Simulation summary

Compound	Symmetry	Case	Functional	Remark	Result
reaction Rh(acac)3(g) + 3 AlH3(N(CH3)3)(g) → Rh(s) + 3 AlH2(acac)(g) + 3 N(CH3)3(g) + 3/2 H2(g)	-	acac: acetylacetonate	ωB97M(2) with measured sublimation enthalpies	the same calculation in ωB97M-V missed its lab check	reaction enthalpy at 298 K -4.01 eV
gas-phase reaction e + C2HF → C2H + F⁺ + 2e	-	parent molecule: fluoroacetylene	PBE0-D3(BJ)//ωB97X-D3(BJ)	-	thermochemical threshold energy at 0 K 23.08 eV
isolated neutral Al–Ru diatomic system	-	lowest-energy state found, zero impact parameter, as a function of c.m. collision energy	scalar-relativistic PBE0	not checked against measurements	distance of closest approach (at 1000 eV) 0.514 Å; distance of closest approach (at 3000 eV) 0.3448 Å
gas-phase reaction RuCp2 + SiF(OSiH3)3 → RuCpF + Si(OSiH3)3(cyclo[CHCHCHCHCH])	-	second reactant: a molecular model of a fluoride; surface modeled: silica	ωB97M-V//ωB97X-D3(BJ)	not checked against measurements	transition-state enthalpy at 298 K (relative to the separated reactants, singlet path, step 1 of 2) 227.2 kJ/mol
the gas-phase dissociative ionization e⁻ + IrOCl → IrO + Cl⁺ + 2 e⁻	-	-	B2GP-PLYP-D3(BJ)//ωB97X-D3(BJ)	not checked against measurements; a ground state's spin is unsure	thermochemical threshold energy at 0 K 17.14 eV
aqueous [Zn(C3H6NO3)(H2O)4]⁺	-	octahedral, singlet, ligand bound by 1 amine N and 1 carboxyl O, protonated at alcohol O; ligand, in any protonation state: L-serinate	ωB97M-V/SMD//B3LYP-D4 with no outer waters	-	intrinsic atomic orbital charge on Zn 1.55 e; intrinsic atomic orbital charge on the L-serinate ligand -0.73 e; mean intrinsic atomic orbital charge per water ligand 0.04 e; intrinsic atomic orbital charge on the most positive H 0.433 e
gaseous ClCO	-	name: chloroformyl radical	ωB97M-V//ωB97X-D3(BJ)	not checked against measurements	vertical ionization energy 10.05 eV; vertical electron affinity 1.46 eV; adiabatic electron affinity (the anion is in loosely held pieces) 3.44 eV; anion vertical detachment energy (the anion is in loosely held pieces) 3.73 eV
a-Si3N4 surface bearing 4.3 NH2 groups and 4.3 NH groups per nm²	-	methylsilane adsorbed, 1.16 nm² surface unit cell	r2SCAN+rVV10	one patch of a glass that a learned potential made; the slab has a lower form	change in the cell's dipole moment on adsorption (positive if its positive end points outward) -0.09 e Å; zero-point correction to the adsorption energy 0.04 eV; harmonic entropy of adsorption (250 °C, 1 bar) -143 J/(mol K)
free-standing h-BN monolayer with an B adatom	-	-	hybrid DFT (HSE06)	such sites, shapes and spins missed their lab check	net spin moment (charge +1) 0.0 μB; net spin moment (charge 0) 1 μB; net spin moment (charge -1) 0.0 μB
isolated neutral Ni–Ba diatomic system	-	most stable electronic state found	scalar-relativistic r2SCAN	-	energy of the next electron configuration found above the lowest (0.4 Å apart) 0.66 eV; energy of the next electron configuration found above the lowest (0.45 Å apart) 0.42 eV; energy of the next electron configuration found above the lowest (0.5 Å apart) 0.97 eV; energy of the next electron configuration found above the lowest (0.6 Å apart) 0.61 eV; energy of the next electron configuration found above the lowest (0.7 Å apart) 0.19 eV; energy of the next electron configuration found above the lowest (0.8 Å apart) 0.49 eV
first intermediate in the aqueous cleavage of the Si-O bond of SiF3-OGe(OH)3 (a cluster model of SiGe's oxide) by HF2⁻	-	3 further explicit waters, etchant at 1 mol/L, associative path; at this point: adduct	ωB97M-V/SMD//B3LYP-D4	-	Si-O Wiberg bond order (bond to the leaving group) 0.70; intrinsic atomic orbital charge on the central Si 2.04 e; intrinsic atomic orbital charge on the leaving O -0.99 e
α-cristobalite SiO2(101) slab bearing 4.9 single silanols (≡Si-OH) per square nanometer of surface	-	band of the umbrella of CH3 bonded to C (one mode per cell) at the reacting site after the step O-H* + Si(nPr)(OMe)3 → O-Si(nPr)(OMe)2* + MeOH, 1.6 nm² supercell	r2SCAN+rVV10	such values missed their lab check in r2SCAN+rVV10; the product may have lower forms	harmonic wavenumber 1395 cm-1
an O vacancy holding one H in amorphous Ga2O3	-	charge 0, with H bonded to Ga at 1.55 Å, and 2.52 Å from the nearest O	DFT (r2SCAN)	a learned potential made the glass	Bader charge of H -0.39 e
Ta2C	P-3m1	Mo migration by the vacancy mechanism, on Ta's site, paired with a vacancy of Ta	DFT (r2SCAN)	-	magnetic moment of Mo (at the transition state) 0.0 μB; relaxation volume (at the transition state) -3.9 Å³; shortest Mo-Ta distance (at the transition state) 2.70 Å; shortest Mo-C distance (at the transition state) 2.89 Å
freestanding Hf0.5Zr0.5O2 membrane with (010) faces and 6 cation layers, derived from the polar oIII polymorph (Pca2_1)	-	c as the polar axis, Hf layers alternating with Zr layers, each surface carrying 2 adsorbed NH3 per 27 Å²	r2SCAN+rVV10	not checked against measurements	change from the bulk in the spacing between cation layers 1 and 2 (counted from the surface, mean of both faces) -2.7 %; change from the bulk in the spacing between cation layers 2 and 3 (counted from the surface, mean of both faces) 0.2 %; change from the bulk in the spacing between cation layers 3 and 4 (counted from the surface, mean of both faces) -0.6 %
Si(100)-(2×1) with two Cl per dimer, one on each dimer atom	-	reaction BuSH → SBu* + H* (by S-H scission, opening one of the surface's Si-Si bonds; BuSH = butanethiol), 1.18 nm² surface unit cell	rev-vdW-DF2//r2SCAN+rVV10	not checked against measurements	reaction energy (from the separated reactants to the adsorbed products) 0.05 eV
amorphous oxide with a metal composition of In:Ga:Zn = 2:1:1	-	O atom (of a hydroxyl; neighbours Ga at 1.87 Å (which has 4 O), Ga at 1.92 Å (5 O); H at 1.004 Å; 1.0 Å from the defect) at an O vacancy holding two H (charge +2; as one H on metal and a hydroxyl; the missing O was bonded to 2 Ga and 1 Zn; nearest metals Ga at 1.8 Å, Ga at 1.9 Å, Zn at 2.1 Å, Ga at 2.5 Å and Ga at 3.7 Å)	DFT (r2SCAN)	such values missed their lab check; a learned potential made the glass	quadrupole coupling C_Q of ¹⁷O 6.50 MHz; field-gradient asymmetry η 0.60
gas-phase dissociation SiCl(NMe2)2 → SiCl(NMe2) + NMe2	-	-	PBE0-D3(BJ)//ωB97X-D3(BJ)	not checked against measurements	bond dissociation energy at 0 K 1.97 eV
Cu6 on F-terminated α-Al2O3(0001) (bridging F density 15.3 nm⁻²)	-	unreacted with the surface	r2SCAN+rVV10	this method missed its lab check	energy of the heaped or upright form less the flat-lying form -0.06 eV
clean (100) surface of NiO	-	reaction Ni* + CH3OH(g) → Ni(OCH3)* + H* (on O) at a top Ni atom (originally bonded to 5 O), surface unit cell of 1.38 nm²	rev-vdW-DF2//r2SCAN+rVV10	not checked against measurements	reaction energy of the ligand's uptake 0.14 eV
gas-phase reaction V(NH2)4 → V(NH2)3 + NH2	-	-	a collision-limit estimate on ωB97M(2)//PBE0-D3(BJ)	not checked against measurements	log10 of an upper bound on the high-pressure rate constant in s⁻¹ (200 °C) -17.4; log10 of an upper bound on the high-pressure rate constant in s⁻¹ (300 °C) -11.0; log10 of an upper bound on the high-pressure rate constant in s⁻¹ (400 °C) -6.5
glassy InGaZnO4	-	In atom (neighbours O at 2.13, 2.17, 2.18, 2.25, 2.32 and 2.50 Å; nearest metal Zn at 3.06 Å; 4.35 Å from the defect) at an O vacancy (charge +1; the missing O was bonded to 1 In, 1 Ga and 2 Zn; nearest metals Zn at 1.6 Å, Ga at 1.9 Å, Zn at 2.3 Å, In at 3.0 Å and Ga at 3.2 Å)	HSE06 on r2SCAN geometries	not checked against measurements; a learned potential made the glass; the structure isn't a minimum in HSE06; this method's Ga and In couplings were 30 to 70% too small in two measured radicals; the isotropic part lacks core polarization; this form is never the stable one in HSE06	isotropic ¹¹⁵In hyperfine coupling 47.2 MHz; principal ¹¹⁵In hyperfine value (smallest in size) 46.6 MHz; principal ¹¹⁵In hyperfine value (middle in size) 46.8 MHz; principal ¹¹⁵In hyperfine value (largest in size) 48.2 MHz
Pt2Si	I4/mmm	0.2 at.% excess Pt	RPBE + dilute-defect thermodynamics	the same calculation in r2SCAN missed its lab check on diffusion in compounds; a lower path may exist	effective activation energy at 300 °C of diffusion by the Si vacancy, formation plus migration (along c) 3.51 eV; effective activation energy at 300 °C of diffusion by the Pt antisite-vacancy pair, formation plus migration (along c) 3.50 eV; effective activation energy at 300 °C of diffusion by the Si antisite-vacancy pair, formation plus migration (along c) 6.37 eV; effective activation energy at 300 °C of diffusion by the divacancy, formation plus migration (along c) 2.82 eV; effective activation energy at 300 °C of diffusion by the Si interstitial, formation plus migration (along c) 5.16 eV
dissociation of adsorbed HCl into adsorbed Cl and H on Si-terminated tetragonal MoSi2(112)	-	-	harmonic transition-state theory on optB88-vdW//rev-vdW-DF2	the same calculation in rev-vdW-DF2 missed its lab check on barriers	log10 of the forward rate constant in s⁻¹ (200 °C) 9.8; log10 of the forward rate constant in s⁻¹ (300 °C) 10.1; log10 of the forward rate constant in s⁻¹ (400 °C) 10.4; log10 of the backward rate constant in s⁻¹ (300 °C, per site at unit coverages) -4.3; log10 of the reaction probability per collision from the gas (300 °C) -1.4
asymmetric 48.2° grain boundary (5 -7 1)/(-1 -1 1) (Σ15) in CsCl-type NiAl	-	-	DFT (r2SCAN)	-	excess volume per area 0.32 Å; shortest Al-Al distance 2.54 Å; shortest Al-Ni distance 2.28 Å; shortest Ni-Ni distance 2.28 Å
Ge(100)-(2×1), with one H on each dimer atom	-	reaction Ge-H* + Hf(NMe2)4 → Ge-NMe2* + HfH(NMe2)3 (ligand's swap with surface hydrogen), 1.28 nm² cell	rev-vdW-DF2//r2SCAN+rVV10	not checked against measurements	adsorption energy before reaction (negative if bound) -0.61 eV; reaction energy (from the separated reactants to the separated products) 0.87 eV; reaction energy (from the separated reactants to the separated products, at the best site found) 0.79 eV; reaction energy (from the separated reactants to the adsorbed products, before desorption) 0.19 eV; desorption energy of the gaseous product 0.67 eV
the gas-phase oxidative addition Pt(PF3)3 + H2O → PtH(OH)(PF3)3	-	-	ωB97X-D3(BJ)	-	Hirshfeld charge on the Pt in the first reactant -0.03 e; O-H distance (reacting bond in the second reactant) 0.96 Å; O-H Mayer bond order (reacting bond in the second reactant) 1.00; Hirshfeld charge on the O in the second reactant -0.33 e
Cl substituting for one Ru atom at a depth of 0.3 Å in Ru(10-11)	-	Cl displaced from the lattice site after relaxation	RPBE on rescaled rev-vdW-DF2 geometries	the same calculation in rev-vdW-DF2 missed its lab check on pure metals	substitution energy (Cl taken from gaseous HCl minus ½ H2, Ru returned to solid Ru) -0.13 eV; segregation energy (from the like site 4.4 Å deep, negative if this site is favored) -5.00 eV
dissociation of adsorbed CHNH into adsorbed CH and NH on the Si-terminated Mo3Si(110) surface	-	-	optB88-vdW//rev-vdW-DF2	not checked against measurements	reaction energy (each species adsorbed separately) -0.36 eV
dissociative attachment process e + VO(NH2)2 → O + V(NH2)2⁻ in the gas phase	-	-	r2SCAN-D4//ωB97X-D3(BJ)	not checked against measurements; a ground state's spin is unsure	thermochemical threshold energy at 0 K 6.72 eV
gas-phase dissociation Si(CH2tBu)F3 → Si(CH2tBu)F2 + F	-	-	PBE0-D3(BJ)//ωB97X-D3(BJ)	not checked against measurements	bond dissociation energy at 0 K 6.74 eV
titanium disilicide (TiSi2)	No. 70	brittle cleavage parallel to the (011) crystallographic plane, C54 crystal, b axis shortest and c longest, split between planes spaced 2.08 Å, leaving titanium and silicon outermost on each half	DFT (r2SCAN)	not checked against measurements; r2SCAN probably overstates the clean faces' magnetism	relaxed work of separation (both faces together, in the 1×1 cell) 3.88 J/m²; rigid work of separation (both faces together, unrelaxed) 4.18 J/m²; peak traction (in rigid separation) 31.5 GPa; opening at the peak traction 0.54 Å; rigid work of separation per broken bond 0.58 eV